formula & space group & theory & formation energy [eV per atom] \\
\hline
W3Si4 & I4/mmm & r2SCAN meta-GGA & -0.3 \\
Ti2TaCo3 & P4/mmm & SevenNet-l3i5 (machine-learned potential) & -0.3 \\